Calculated properties

At the MACE-MPA-0 (machine-learned potential) level, RuFe intermetallic (Cm) (-0.5% biaxial strain in the (001) plane) shows an energy relative to the unstrained cell of 0.537 meV/atom and a mean in-plane stress, positive in tension of -1.382 GPa. According to PET-MAD-S 1.6 (machine-learned potential), HfPt3Si4 (Pm) has a volume of 16.0 Å³/atom. At the PBEsol0 level, NaMgF3 (Pnma) (+2.25% biaxial strain in the (001) plane, other dimensions held) shows a theoretical smallest direct gap of 9.680 eV. At the MS2 level, an atomically thin sheet of SnSSe (remark: doubtful) shows an electron affinity of 4.90 eV.